Task: estimate the LAK on r2SCAN geometries result for a Zn atom (bonded to 4 O; 3.81 Å from the defect) at an O vacancy (charge 0; the missing O was bonded to 1 In and 3 Zn; nearest metals Zn at 1.6 Å, In at 1.6 Å, Zn at 2.2 Å, Zn at 2.8 Å and In at 3.3 Å) in amorphous In-Zn-O with In:Zn = 1:2 (remark: such values missed their lab check; a learned potential made the glass; it may ionize in a larger cell).
Answer: ⁶⁷Zn C_Q -10.9 MHz

Task: estimate the LAK on r2SCAN geometries result for a Zn atom (bonded to 4 O; 3.18 Å from the defect) at interstitial H (charge -1; as a hydroxyl; nearest metals Zn at 2.5 Å, Zn at 2.6 Å, Zn at 2.7 Å, In at 2.9 Å and Zn at 3.2 Å) in amorphous In-Zn-O with In:Zn = 1:1 (remark: such values missed their lab check; a learned potential made the glass; it may ionize in a larger cell; metals trap two of the electrons, and in HSE06 such forms are almost never as stable as charge +1).
Answer: ⁶⁷Zn C_Q 20.2 MHz

Q: What does rev-vdW-DF2 give for the band of the O-H stretch of OH bonded to two Al (2 modes per cell) at the reacting site after the step O-SiMe3* + ZnEt2 → O-ZnEt* + SiMe3Et (earlier: SiMe3(NMe2) binds at O-H and loses NMe2 as HNMe2) on hydroxylated α-Al$_{2}$O$_{3}$(0001) with a bridging OH density of 15.3 nm⁻² (supercell cross-section 1.4 nm²) (remark: such values missed their lab check in r2SCAN+rVV10; the product may have lower forms)?
A: The ω$_{harm}$ (intensity-weighted mean) is 3736 cm-1.

Task: estimate the r2SCAN+rVV10 result for the band of the rock of CH3 bonded to C (mixed with the twist of CH2 bonded to C and three Mo; the lower in wavenumber of 2 such; one mode per cell) at the reacting site before the step Et* + H* → C2H6 (earlier: C2H6 dissociates at a bond to H) on bare Mo(110) (1.1 nm² cell).
Answer: assigned motion's contribution to the vibrational band 74 %